Computed values

We ran HSE06 on AcCsSeTe (No. 160) (under uniaxial strain of -2.4% in the [0001] direction) and found that its frequency of the lowest Γ-point optical mode (negative values denote imaginary frequencies) is 49.33 cm⁻¹.
When In3Nb5 (No. 65) is calculated with PET-OMat-S (machine-learned potential), the frequency of the lowest Γ-point optical mode (negative values denote imaginary frequencies) is 98.32 cm⁻¹.
When YZn2Si2 (C2/m) is calculated with PBEsol, the frequency of the lowest Γ-point optical mode (negative values denote imaginary frequencies) is 100.0 cm⁻¹, the dimensionless electron–phonon coupling λel-ph is 0.491 and the mean free path of electrons at 300 K is 7.580 nm.
We ran PBEsol on In2Ba3O6 (No. 139) and found that its frequency of the lowest Γ-point optical mode (negative values denote imaginary frequencies) is 55.80 cm⁻¹.
When AuV8 (No. 139) (+1% (001) biaxial strain) is calculated with PBEsol, the frequency of the lowest Γ-point optical mode (negative values denote imaginary frequencies) is 111.6 cm⁻¹.
When TaZrMg2N4 (No. 10) is calculated with PBEsol, the frequency of the lowest Γ-point optical mode (negative values denote imaginary frequencies) is 130.0 cm⁻¹.
When C5P4 (No. 161) is calculated with rVV10, the frequency of the lowest Γ-point optical mode (negative values denote imaginary frequencies) is 33.78 cm⁻¹.
When Sc4PAs3 (No. 65) (under uniaxial strain of -1.5% in the [010] direction) is calculated with PET-OMat-S (machine-learned potential), the frequency of the lowest Γ-point optical mode (negative values denote imaginary frequencies) is 112.5 cm⁻¹.
When Ti4SbN2S (No. 187) is calculated with MACE-MPA-0 (machine-learned potential), the frequency of the lowest Γ-point optical mode (negative values denote imaginary frequencies) is 93.58 cm⁻¹.
When NiRuSc2 (No. 225) is calculated with SOGGA11, the frequency of the lowest Γ-point optical mode (negative values denote imaginary frequencies) is 149.5 cm⁻¹.
When Y3InN (Pm-3m) (+2.25% biaxial strain in the (001) plane, other dimensions held) is calculated with BEEF-vdW, the frequency of the lowest Γ-point optical mode (negative values denote imaginary frequencies) is 103.7 cm⁻¹.
We ran r2SCAN on Al5InAsSb5 (No. 156) (at 1.5 gigapascals) and found that its frequency of the lowest Γ-point optical mode (negative values denote imaginary frequencies) is 31.80 cm⁻¹.
We ran PET-OMAD-S (machine-learned potential) on Ba2LaNbO6 (I4/m) (-1.6% uniaxial strain along [100]) and found that its frequency of the lowest Γ-point optical mode (negative values denote imaginary frequencies) is -76.79 cm⁻¹.
We ran r2SCAN on NiCu2SiS4 (No. 121) (remark: not the ground state; doubtful: the result may have an error that comes from the set-up or the analysis) and found that its frequency of the lowest Γ-point optical mode (negative values denote imaginary frequencies) is -898.3 cm⁻¹.
We ran PBEsol on Ru3Ti2Y (No. 123) and found that its frequency of the lowest Γ-point optical mode (negative values denote imaginary frequencies) is 88.92 cm⁻¹.
When lead sulfide (PbS) (No. 11) is calculated with HSE06, the frequency of the lowest Γ-point optical mode (negative values denote imaginary frequencies) is 27.22 cm⁻¹.
We ran PBEsol on Sn2Cu2Sr (No. 12) (under uniaxial strain of +1% in the [001] direction) and found that its frequency of the lowest Γ-point optical mode (negative values denote imaginary frequencies) is 95.06 cm⁻¹.
We ran HSE06+D3 on C3S2 (Cmce) (at 2 GPa) and found that its frequency of the lowest Γ-point optical mode (negative values denote imaginary frequencies) is 32.74 cm⁻¹.
When sulfur dioxide (SO2) (No. 19) (strained +4.5% in shear between [001] and [010]) is calculated with PET-MAD-S 1.6+D3(BJ) (machine-learned potential), the frequency of the lowest Γ-point optical mode (negative values denote imaginary frequencies) is 54.56 cm⁻¹.
We ran r2SCAN on CdCs2S2 (No. 72) (-0.8% (010) biaxial strain) and found that its frequency of the lowest Γ-point optical mode (negative values denote imaginary frequencies) is 41.64 cm⁻¹, its mean high-frequency relative permittivity is 3.779 and its directionally averaged long-wavelength refractive index is 1.944.
When D019 SnNi3 is calculated with SevenNet-l3i5 (machine-learned potential), the frequency of the lowest Γ-point optical mode (negative values denote imaginary frequencies) is 82.53 cm⁻¹.
We ran vdW-DF3-opt1 on LiAgNaSb (No. 186) and found that its frequency of the lowest Γ-point optical mode (negative values denote imaginary frequencies) is 42.61 cm⁻¹.
We ran HSE06 on Sn2CaSb (No. 123) and found that its frequency of the lowest Γ-point optical mode (negative values denote imaginary frequencies) is 32.33 cm⁻¹.
When SnCdMgS3 (No. 156) ((11-20) biaxial strain, ε∥ = +1%, ε⊥ = 0) is calculated with PET-OMat-S (machine-learned potential), the frequency of the lowest Γ-point optical mode (negative values denote imaginary frequencies) is 53.09 cm⁻¹.